First-principles data

| compound | symmetry | system | theory | result |
|---|---|---|---|---|
| MnFe3As2 | P4mm | - | DFT (r2SCAN) | volumetric mass density 7.23 g/cc; E_compound − E_competing phases 30 meV per atom; cohesive energy 3.98 eV/atom; D(EF) 0.48 per eV per atom |
| CoThN2 | P4/mmm | - | DFT (r2SCAN) | volumetric mass density 10.54 g/cc; E_compound − E_competing phases 21 meV per atom; cohesive energy 6.12 eV/atom; D(EF) 0.55 per eV per atom |
| Zn4N2IBr | Pmc21 | - | DFT (PBE) | volumetric mass density 5.26 g/cc; cohesive energy 2.50 eV/atom |
| SrTe2 | I4/mcm | - | r²SCAN+rVV10 | volumetric mass density 5.51 g/cc; E_compound − E_competing phases 13 meV per atom; cohesive energy 3.66 eV/atom |
| Na2Co3Al2O8F | P3m1 | treated as non-magnetic | r²SCAN+U | volumetric mass density 3.92 g/cc |
| CuIrO4 | Cmmm | - | DFT (r2SCAN) | volumetric mass density 8.66 g/cc; cohesive energy 4.47 eV/atom; D(EF) 0.402 per eV per atom |
| RaVHO2 | P4/mmm | - | r²SCAN+U+rVV10 | volumetric mass density 7.87 g/cc; E_compound − E_competing phases -41 meV per atom |
| ZrMnFe4 | F-43m | - | DFT (r2SCAN) | volumetric mass density 7.42 g/cc; E_compound − E_competing phases 4 meV per atom; cohesive energy 4.71 eV/atom; D(EF) 0.87 per eV per atom |
| tavorite-type iron(III) sulfate fluoride | C2/c | - | r²SCAN+U+rVV10 | volumetric mass density 3.36 g/cc |
| MgFeRu4Sb2 | I41/amd | - | r²SCAN+rVV10 | volumetric mass density 10.18 g/cc; E_compound − E_competing phases -12 meV per atom; cohesive energy 5.09 eV/atom; D(EF) 0.21 per eV per atom |
| Ta2Os5IrB | P4/nmm | - | DFT (r2SCAN) | volumetric mass density 19.95 g/cc; E_compound − E_competing phases 32 meV per atom; cohesive energy 8.12 eV/atom; D(EF) 0.54 per eV per atom |
| Ba2SeCl2 | P-3m1 | - | DFT (r2SCAN) | volumetric mass density 4.10 g/cc; E_compound − E_competing phases 27 meV per atom; cohesive energy 4.54 eV/atom |